## pristine RuAl(110), surface Al atom (bonded to 6 Ru and 2 Al, and to F of the adsorbate; 0.2 Å above the adsorbate-free surface's top heavy atom; one of 2 alike) beside intact adsorbed TiF4, adsorbed at a surface density of 1.00 × 10¹⁴ per cm²
r2SCAN+rVV10 results
shortest Al–Ru bond: 2.56 angstrom
Al-Ru bond length (max): 2.69 angstrom
lower end of the Al–Al bond-length range: 2.98 angstrom
longest Al–Al bond length: 3.02 angstrom
surface–adsorbate Al–F bond length: 1.85 angstrom